Calculated properties

1. bare GaN(10-10), band of the Ga-N stretch of N bonded to three Ga and Hf (mixed with the antisymmetric Hf-N stretch of N bonded to three Ga and Hf; symmetric Ga-N stretch of N bonded to three Ga and Hf; the lower in wavenumber of 2 such; one mode per cell) at the reacting site after the step HfCl4 → HfCl3* + Cl*, 1.0 nm² cell: r²SCAN+rVV10 (remark: the product may have lower forms) mean length of the stretching bonds 2.006 Å, Cartesian force constant between the bond's two atoms (along the bond) 5.6 eV/Å², share of the named motion in the band 54 %
2. amorphous oxide of In and Ga in the atomic ratio 3:1, O atom (neighbours In at 2.06 Å (which has 5 O), In at 2.14 Å (5 O), In at 2.14 Å (5 O)), sample 8, generated by quenching, no defect introduced, smeared by 1 eV, energy axis anchored to the peak position measured for ZnO: r²SCAN with a full core hole (remark: not checked against measurements; a learned potential made the glass) peak cross-section of the O K-edge absorption (1st of 5 peaks) 0.93 Mb, peak cross-section of the O K-edge absorption (2nd of 5 peaks) 0.66 Mb, peak cross-section of the O K-edge absorption (3rd of 5 peaks) 0.81 Mb, peak cross-section of the O K-edge absorption (4th of 5 peaks) 0.39 Mb, peak cross-section of the O K-edge absorption (5th of 5 peaks) 0.39 Mb
3. MgZn7Se8 in F-43m, Sb on Zn's site, an ordered alloy, on the 4b site with 4 Se neighbours at a mean 2.47 Å: r²SCAN with HSE06 band edges (remark: the host's gap may be too narrow) transition level above valence band (+2/+1) 0.36 eV, transition level below conduction band (+2/+1) 2.13 eV, transition level above valence band (+1/0) 1.94 eV, transition level below conduction band (+1/0) 0.55 eV
4. HfO2 in Pca21, F on O's site next to Zr on Hf's site, charge 0, spin 1/2, on the O site with 3 Hf at a mean 2.10 Å, about C1 symmetry, nucleus: Hf with 7 O at 2.05 to 2.23 Å, 3.38 Å from the atom with the most spin: PBEsol on HSE06 geometries (remark: the electron may be partly the host's own) net spin on the atom (in its Voronoi cell) 0.028 electrons
5. a Si dangling bond (backed by two Si and one O) near the interface of Al2O3 on Si(001), 0.6 Å into the Si from interface 2, the lower (001) face of Si against Al2O3, total charge 0, reaction: Si-H + HF → Si-F + H2: DFT-HSE06 (remark: one path at one site in one model; not checked against measurements) forward barrier 0.49 eV, reverse barrier 1.53 eV, reaction energy (final less initial state) -1.04 eV
6. cubic rocksalt (B1) Zn0.67Mg0.33O doped with titanium on 4.17% of the cation sites, charge-balanced by vacancies on 4.17% of the cation sites, cell and ions relaxed to zero stress, single Zn28Mg16Ti2O48 SQS cell: DFT-PBEsol (remark: not checked against measurements) lattice constant a 4.247 Å
7. gas-phase dissociative electron attachment e⁻ + SeCl(NHtBu) → SeCl⁻ + NHtBu: B2GP-PLYP-D3(BJ)//ωB97X-D3(BJ) (remark: not checked against measurements) thermochemical threshold energy at 0 K 0.19 eV
8. m-ZrO2 in P21/c co-substituted on the anion sublattice by N (3.12%) and Cl (3.12%), variable-cell relaxation to zero stress, Zr32O60N2Cl2 supercell: DFT (LDA) (remark: not checked against measurements) shortest edge of the pseudocubic cell 5.119 Å, middle edge of the pseudocubic cell 5.225 Å, longest edge of the pseudocubic cell 5.234 Å
9. diamond (C), magnesium–aluminum complex (MgC–AlC), most stable geometry for each charge state: DFT-HSE06 lowest principal value of the elastic dipole (positive if it expands the crystal) (charge 0) 19.5 eV, middle principal value of the elastic dipole (positive if it expands the crystal) (charge 0) 57.6 eV, highest principal value of the elastic dipole (positive if it expands the crystal) (charge 0) 65.9 eV
10. HfSiO4 in I4_1/amd, fluorine–aluminum complex (FO–AlSi), charge 0, Cs symmetry, local vibrational mode: the only one, in a phonon gap: DFT-r2SCAN (remark: may lie within the host's longitudinal optical band) share of the mode's kinetic energy (on the defect's Al) 0.15, share of the mode's kinetic energy (on an O 1.70 Å from the defect's Al, the highest in share of 3 such) 0.13, share of the mode's kinetic energy (on an O 1.70 Å from the defect's Al, the 2nd highest in share of 3 such) 0.13, share of the mode's kinetic energy (on an O 1.70 Å from the defect's Al, the 3rd highest in share of 3 such) 0.12, share of the mode's kinetic energy (on the defect's F) 0.07
11. Hf0.75Zr0.25O2:Al (Pca2₁, 6.25% cation-site substitution, 1.56% of O sites vacant for charge balance), cell and ions relaxed to zero stress, single Hf23Zr7Al2O63 SQS cell: DFT (LDA) (remark: not checked against measurements) Hill bulk modulus 217 GPa, Hill shear modulus 95 GPa
12. CH3CH2CH3 adsorbed on Al/Cu-terminated θ-CuAl2(101): r²SCAN+rVV10//rev-vdW-DF2 (remark: the same calculation in rev-vdW-DF2 missed its lab check) adsorption energy (negative if bound) -0.28 eV, formation energy (against CH4(g) and H2(g)) 1.23 eV
13. diamond cubic Si in Fd-3m, Au on Si's site next to Ga on Si's site, net spin 1 μB at charge +1 and 2 μB at charge 0: DD-r²SCAN (remark: the spin is unsure) mass-weighted displacement ΔQ between the charge states (+1/0) 1.52 amu^½ Å, largest displacement of an atom between the charge states (+1/0) 0.08 Å
14. an intermediate of the gas-phase ligand exchange VOCl3 + AlH(CH3)2 → VH(O)Cl2 + Al(CH3)2Cl, singlet, with both the old and the new bonds, off the path: PW6B95-D3(BJ)//ωB97X-D3(BJ) (remark: not checked against measurements) enthalpy at 298 K relative to the separated reactants -106.0 kJ/mol
15. gaseous Nb(NtBu)(OH)2, name: (tert-butylimido)dihydroxoniobium: G0W0@ωB97X-D3(BJ)//ωB97X-D3(BJ) (remark: not checked against measurements) binding energy of occupied level 1 (counted from the highest, with levels of like energy grouped) 7.2 eV, binding energy of occupied level 2 (counted from the highest, with levels of like energy grouped) 9.1 eV, binding energy of occupied level 3 (counted from the highest, with levels of like energy grouped) 9.4 eV, binding energy of occupied level 4 (counted from the highest, with levels of like energy grouped) 11.5 eV, binding energy of occupied level 5 (counted from the highest, with levels of like energy grouped) 11.8 eV, binding energy of occupied level 6 (counted from the highest, with levels of like energy grouped) 12.1 eV
16. In-Ga-Zn oxide (amorphous, 2:1:1 metal atomic ratio), Ga atom (neighbours O at 1.83, 1.83 and 1.91 Å; nearest metal In at 2.97 Å; 1.81 Å from the defect) with the most spin in its sphere at an O vacancy with one H 3.2 Å away (charge 0; as H on metal; the missing O was bonded to 2 Ga and 1 Zn; the metals nearest to the vacant site are Ga at 1.8 Å, In at 1.9 Å, Zn at 1.9 Å, Ga at 3.2 Å and Ga at 3.3 Å): LAK on r²SCAN geometries (remark: a learned potential made the glass; this form is never the stable one in HSE06) net s spin on the atom (in its PAW sphere) 0.090 electrons, net p spin on the atom (in its PAW sphere) 0.101 electrons, net d spin on the atom (in its PAW sphere) 0.006 electrons
17. GaAs in F-43m, ordered N-for-As substitution (1 per 8 As sites), cell formula Ga8As7N, SG F-43m, charge 0, tensile axis [111], other σij = 0: DFT-r2SCAN (remark: the structure may change to another form before the highest stress) volume change (at 6.6% tensile strain) 5.1 %, volume change (at 9.1% tensile strain) 7.2 %, volume change (at 11.6% tensile strain) 9.2 %, volume change (at 14.1% tensile strain) 11.3 %, volume change (at 16.6% tensile strain) 13.4 %, volume change (at 19.1% tensile strain) 15.7 %
18. H2O adsorbed on the Ru(10-15) surface with 1.8 preadsorbed EtCp ligands per nm², surface cell area 1.69 nm²: r²SCAN+rVV10//rev-vdW-DF2 (remark: the same calculation in rev-vdW-DF2 missed its lab check on clean surfaces; the clean surface's cell may differ in width) change in adsorption energy from the clean surface (positive if weaker) 0.15 eV
19. alpha-quartz SiO2 in P3_221, zirconium–nitrogen complex (ZrSi–NO), most stable geometry for each charge state: DFT-HSE06 (remark: the supercell may bias an open shell's anisotropy; depends on the cell's size; not checked against measurements) transition level above the valence band top at a hydrostatic volume change of -1.5% (+2/+1) 1.529 eV, transition level above the valence band top at a hydrostatic volume change of +1.5% (+2/+1) 1.462 eV, transition level above the valence band top at -2% biaxial strain in the (001) plane (+2/+1) 1.588 eV, transition level above the valence band top at +2% biaxial strain in the (001) plane (+2/+1) 1.388 eV, transition level above the valence band top at -1% strain under uniaxial stress along [100] in the most favourable orientation (+2/+1) 1.528 eV, transition level above the valence band top at +1% strain under uniaxial stress along [100] in the most favourable orientation (+2/+1) 1.474 eV
20. amorphous oxide of In and Zn in the atomic ratio 1:2, O atom (bonded to 1 In and 3 Zn; 2.53 Å from the defect) at interstitial H (charge -1; as H on metal; nearest metals Zn at 1.6 Å, Zn at 1.8 Å, Zn at 2.5 Å, In at 2.9 Å and Zn at 3.3 Å): DFT-r2SCAN (remark: not checked against measurements; a learned potential made the glass; usually not the lowest form at this charge; without the cell's charged background, about 0.2 eV higher per unit of positive charge; with the core hole its sign may differ) initial-state O 1s binding-energy shift (relative to its element's mean in the defect-free film) -0.29 eV, initial-state O 1s binding-energy shift (relative to the same atom without the defect) -0.28 eV
21. Sn_Cu substitutional defect at the coincidence interface of θ-CuAl2(001) terminated by Al and two graphene layers, one solute atom per 1.08 nm², matched at 3:20 surface cells, rotated by 15°, graphene strained by 3.5% and -0.4%: r²SCAN+rVV10 (remark: the same calculation in r2SCAN missed its lab check; an idealized interface, with no sites tried inside the graphene) Rice-Wang change in the work of separation per solute atom (negative if embrittling) (solute on the CuAl2 fracture surface) -0.34 eV, change in the work of separation per area (solute on the CuAl2 fracture surface) -0.05 J/m²
22. gaseous Al(nPr)Cl2, name: dichloro(propyl)aluminium: binary-encounter-Bethe (BEB) theory on Hartree-Fock orbitals with an ωB97M-V threshold (remark: this method missed its lab check) peak total electron-impact ionization cross section 16.5 Å²
23. a single W adatom at a B step (with a triangular microfacet) of Re(0001): transition-state theory on PBEsol with r²SCAN+rVV10's prefactor (remark: the same calculation in r2SCAN+rVV10 missed its lab check on barriers) rate per path of hopping along the step's foot (25 °C) 40000 s⁻¹, rate per path of hopping along the step's foot (100 °C) 1.4e+06 s⁻¹, rate per path of hopping along the step's foot (250 °C) 8e+07 s⁻¹, rate per path of hopping along the step's foot (400 °C) 7.6e+08 s⁻¹
24. tetragonal SrTiO3 in I4/mcm, Hg on Ti's site, charge -2: DFT-r2SCAN (remark: such values missed their lab check, which had only other elements) initial-state Sr 3d binding-energy shift from the perfect crystal (one atom 3.3 Å from the defect's centre) 0.28 eV, initial-state Sr 3d binding-energy shift from the perfect crystal (mean over 4 atoms 3.4 Å from the defect's centre, the 3rd highest in value of 3 sorts there) -0.01 eV, initial-state Sr 3d binding-energy shift from the perfect crystal (one atom 3.4 Å from the defect's centre, the 2nd highest in value of 3 sorts there) 0.02 eV, initial-state Sr 3d binding-energy shift from the perfect crystal (one atom 3.4 Å from the defect's centre, the highest in value of 3 sorts there) 0.12 eV, initial-state Sr 3d binding-energy shift from the perfect crystal (one atom 3.5 Å from the defect's centre) -0.02 eV, initial-state Ti 2p binding-energy shift from the perfect crystal (mean over 5 atoms 3.9 Å from the defect's centre) -0.34 eV